Crystal & Space group & System & Functional & Remark & Phononic thermal conductivity κ_ph parallel to the crystallographic b axis at 300 K from the BTE with a machine learning potential (MLP) [W/m-K] & κ_ph ∥ c (300 K, BTE, ML potential) [W/m-K] & experiment \\
\hline
La2Cu2O5 & P42/m & temperature: 300 & Boltzmann equation in PET-OMat, on a structure that the potential relaxed and DFT didn't & without scattering by spins & 4.08 & 4.56 & - \\
CdGe₈Se₂ & P-3m1 & temperature: 300 & Boltzmann equation in PET-MAD, on a structure that the potential relaxed and DFT didn't & without scattering by electrons & 7.52 & 3.80 & - \\
InN & Pbam & temperature: 300 & Boltzmann equation in PET-MAD, on a structure that the potential relaxed and DFT didn't & without scattering by electrons & 52.96 & 68.85 & InN (P63mc): thermal conductivity = 1.2 W/(cm K) \\
Ba₃Ni₂O₆ & R-3c & temperature: 300 & Boltzmann equation in PET-OMat, on a structure that the potential relaxed and DFT didn't & without scattering by spins & 2.26 & 2.22 & - \\